Simulation summary

Compound; System; Theory; Remark; Result
neutral P atom interacting with a neutral Br atom in vacuum; lowest unrestricted SCF solution located; scalar-relativistic ωB97M-V; unlike r2SCAN's; "net number of unpaired spins (0.3 Å apart) 2; net number of unpaired spins (0.6 Å apart) 2"
an isolated pair of neutral V and Hf atoms; lowest electronic state found, spin-unrestricted; scalar-relativistic CCSD(T); "less sure, as one determinant describes the pair poorly; unlike r2SCAN's"; net number of unpaired spins (1.5 Å apart) 3
an isolated pair of neutral Al and P atoms; lowest electronic state found, spin-unrestricted; scalar-relativistic r2SCAN; -; "net number of unpaired spins (0.15 Å apart) 2; net number of unpaired spins (0.2 Å apart) 2; net number of unpaired spins (0.25 Å apart) 2; net number of unpaired spins (0.35 Å apart) 4; net number of unpaired spins (0.4 Å apart) 4; net number of unpaired spins (0.45 Å apart) 0.00"
an isolated pair of neutral Te and Hf atoms; lowest electronic state found, spin-unrestricted; scalar-relativistic ωB97M-V; unlike r2SCAN's; net number of unpaired spins (0.4 Å apart) 2
an isolated pair of neutral Ga and Sn atoms; lowest electronic state found, spin-unrestricted; scalar-relativistic r2SCAN; -; "net number of unpaired spins (0.3 Å apart) 1; net number of unpaired spins (0.4 Å apart) 1; net number of unpaired spins (0.45 Å apart) 1; net number of unpaired spins (0.5 Å apart) 1; net number of unpaired spins (0.6 Å apart) 1; net number of unpaired spins (0.7 Å apart) 1"
neutral Ni atom interacting with a neutral Re atom in vacuum; lowest unrestricted SCF solution located; scalar-relativistic r2SCAN; -; "net number of unpaired spins (1.4 Å apart) 5; net number of unpaired spins (1.5 Å apart) 5; net number of unpaired spins (1.6 Å apart) 5; net number of unpaired spins (1.8 Å apart) 5; net number of unpaired spins (2 Å apart) 5"
neutral He atom interacting with a neutral Ti atom in vacuum; lowest unrestricted SCF solution located; scalar-relativistic LDA; unlike r2SCAN's; "net number of unpaired spins (0.25 Å apart) 2; net number of unpaired spins (0.3 Å apart) 2; net number of unpaired spins (0.35 Å apart) 2; net number of unpaired spins (1.1 Å apart) 2; net number of unpaired spins (1.2 Å apart) 2"
neutral Ar atom interacting with a neutral I atom in vacuum; lowest unrestricted SCF solution located; scalar-relativistic LDA; unlike r2SCAN's; net number of unpaired spins (0.6 Å apart) 1
neutral K atom interacting with a neutral Ge atom in vacuum; lowest unrestricted SCF solution located; scalar-relativistic ωB97M-V; unlike r2SCAN's; "net number of unpaired spins (0.3 Å apart) 1; net number of unpaired spins (0.5 Å apart) 1"
neutral Mn atom interacting with a neutral Tc atom in vacuum; lowest unrestricted SCF solution located; scalar-relativistic r2SCAN; -; "net number of unpaired spins (1.2 Å apart) 2; net number of unpaired spins (1.3 Å apart) 2; net number of unpaired spins (1.4 Å apart) 2; net number of unpaired spins (1.5 Å apart) 2; net number of unpaired spins (1.6 Å apart) 2"
neutral Tc atom interacting with a neutral Cs atom in vacuum; lowest unrestricted SCF solution located; scalar-relativistic r2SCAN; -; "net number of unpaired spins (0.35 Å apart) 2; net number of unpaired spins (0.4 Å apart) 2; net number of unpaired spins (0.45 Å apart) 2; net number of unpaired spins (0.6 Å apart) 2; net number of unpaired spins (0.7 Å apart) 4; net number of unpaired spins (0.8 Å apart) 0.00"
neutral Ga atom interacting with a neutral Hf atom in vacuum; lowest unrestricted SCF solution located; scalar-relativistic r2SCAN; spin-contaminated, so the true ground state's may differ; "net number of unpaired spins (2 Å apart) 1; net number of unpaired spins (2.2 Å apart) 1"